Calculated properties

With r2SCAN, we obtain for V5S4 (space group I4/m) an average QTAIM atomic volume of V of 10.3 Å^3 and an average QTAIM atomic volume of S of 20.5 Å^3. Calculations on ScRu₂Al₂ (space group P4/mbm) with r2SCAN yield an average QTAIM atomic volume of Sc of 10.9 Å^3, an average QTAIM atomic volume of Ru of 25.4 Å^3 and an average QTAIM atomic volume of Al of 7.0 Å^3. With r2SCAN, we obtain for Sr₃SeO₆ (space group R3̄) an average QTAIM atomic volume of Sr of 16.4 Å^3, an average QTAIM atomic volume of Se of 6.2 Å^3 and an average QTAIM atomic volume of O of 13.8 Å^3. Calculations on MnHf₄S₈ (space group R3̄m) with r2SCAN yield an average QTAIM atomic volume of Mn of 11.5 Å^3, an average QTAIM atomic volume of Hf of 12.4 Å^3 and an average QTAIM atomic volume of S of 26.4 Å^3. With r2SCAN+U, we obtain for KV₄O₁₀ (space group Cmcm) an average QTAIM atomic volume of K of 20.0 Å^3, an average QTAIM atomic volume of V of 6.8 Å^3 and an average QTAIM atomic volume of O of 14.6 Å^3. With r2SCAN, we obtain for NiSn₆Bi (space group C2/m) an average QTAIM atomic volume of Ni of 15.9 Å^3, an average QTAIM atomic volume of Sn of 29.5 Å^3 and an average QTAIM atomic volume of Bi of 35.9 Å^3. Calculations on YScFe₁₀ (space group Pmmm) with r2SCAN yield an average QTAIM atomic volume of Y of 14.9 Å^3, an average QTAIM atomic volume of Sc of 11.5 Å^3 and an average QTAIM atomic volume of Fe of 14.7 Å^3. With r2SCAN, we obtain for K3Pb2PaO6 (space group P-3m1) an average QTAIM atomic volume of K of 19.7 Å^3, an average QTAIM atomic volume of Pb of 30.7 Å^3, an average QTAIM atomic volume of Pa of 15.5 Å^3 and an average QTAIM atomic volume of O of 16.6 Å^3. Calculations on CaMgCdCl6 (space group P-31c) with r2SCAN+rVV10 yield an average QTAIM atomic volume of Ca of 13.4 Å^3, an average QTAIM atomic volume of Mg of 5.5 Å^3, an average QTAIM atomic volume of Cd of 15.6 Å^3 and an average QTAIM atomic volume of Cl of 30.6 Å^3. With r2SCAN, we obtain for Y3AsP2 (space group P-3m1) an average QTAIM atomic volume of Y of 15.2 Å^3, an average QTAIM atomic volume of As of 32.9 Å^3 and an average QTAIM atomic volume of P of 31.3 Å^3. With r2SCAN, we obtain for Sc₄CuIn₃ (space group P4/mmm) an average QTAIM atomic volume of Sc of 13.1 Å^3, an average QTAIM atomic volume of Cu of 22.9 Å^3 and an average QTAIM atomic volume of In of 30.9 Å^3. With r2SCAN+rVV10, we obtain for Cd₅O₄(OH)₂ (space group P3̄m1) an average QTAIM atomic volume of Cd of 13.8 Å^3, an average QTAIM atomic volume of O of 13.1 Å^3 and an average QTAIM atomic volume of H of 2.4 Å^3. Calculations on Sc3Mg3In2 (space group Amm2) with r2SCAN yield an average QTAIM atomic volume of Sc of 17.0 Å^3, an average QTAIM atomic volume of Mg of 12.0 Å^3 and an average QTAIM atomic volume of In of 46.7 Å^3. With r2SCAN+rVV10, we obtain for Cs₂NaGaCl₆ (space group P3̄m1) an average QTAIM atomic volume of Cs of 37.9 Å^3, an average QTAIM atomic volume of Na of 8.3 Å^3, an average QTAIM atomic volume of Ga of 9.1 Å^3 and an average QTAIM atomic volume of Cl of 31.4 Å^3. With r2SCAN, we obtain for Ra₂AlCmO₅ (space group P2₁/m) an average QTAIM atomic volume of Ra of 27.4 Å^3, an average QTAIM atomic volume of Al of 3.6 Å^3, an average Bader volume of Cm of 16.9 Å^3 and an average QTAIM atomic volume of O of 16.2 Å^3. With r2SCAN+U, we obtain for NaIn2PuBr6 (space group R3) an average QTAIM atomic volume of Na of 9.8 Å^3, an average QTAIM atomic volume of In of 35.3 Å^3, an average QTAIM atomic volume of Pu of 21.5 Å^3 and an average QTAIM atomic volume of Br of 42.3 Å^3. With r2SCAN, we obtain for V₆W₅Al (space group Cmmm) an average QTAIM atomic volume of V of 10.5 Å^3, an average QTAIM atomic volume of W of 19.5 Å^3 and an average QTAIM atomic volume of Al of 12.1 Å^3. With r2SCAN, we obtain for CsCl-type LiMg an average QTAIM atomic volume of Li of 4.1 Å^3 and an average QTAIM atomic volume of Mg of 36.3 Å^3. With r2SCAN, we obtain for NiTa₈C₄S₈ (space group R3̄m) an average QTAIM atomic volume of Ni of 10.4 Å^3, an average QTAIM atomic volume of Ta of 11.5 Å^3, an average QTAIM atomic volume of C of 11.9 Å^3 and an average QTAIM atomic volume of S of 21.5 Å^3. Calculations on Sr2Rh3Sn4 (space group Fmmm) with r2SCAN yield an average QTAIM atomic volume of Sr of 19.0 Å^3, an average QTAIM atomic volume of Rh of 21.4 Å^3 and an average QTAIM atomic volume of Sn of 26.8 Å^3. With r2SCAN, we obtain for Zr₃TiSb₂P₂ (space group P3m1) an average QTAIM atomic volume of Zr of 14.6 Å^3, an average QTAIM atomic volume of Ti of 10.8 Å^3, an average QTAIM atomic volume of Sb of 30.9 Å^3 and an average QTAIM atomic volume of P of 23.7 Å^3. With r2SCAN, we obtain for YIrH₃ (space group Cmcm) an average QTAIM atomic volume of Y of 13.4 Å^3, an average QTAIM atomic volume of Ir of 20.9 Å^3 and an average QTAIM atomic volume of H of 5.4 Å^3. Calculations on CuSeO3 (space group C2/m) with r2SCAN+U+rVV10 yield an average QTAIM atomic volume of Cu of 9.0 Å^3, an average QTAIM atomic volume of Se of 16.4 Å^3 and an average QTAIM atomic volume of O of 13.8 Å^3. With r2SCAN, we obtain for Na₂Cr₂TaSe₆ (space group C2/m) an average QTAIM atomic volume of Na of 9.7 Å^3, an average QTAIM atomic volume of Cr of 10.9 Å^3, an average QTAIM atomic volume of Ta of 14.1 Å^3 and an average QTAIM atomic volume of Se of 32.6 Å^3.